DFT (LDA) run on Al3BN4, sheet (remark: doubtful: the cell and its end members may not have kept one structure) finished: mixing energy relative to isostructural BN and AlN sheets = 195.2 meV atom⁻¹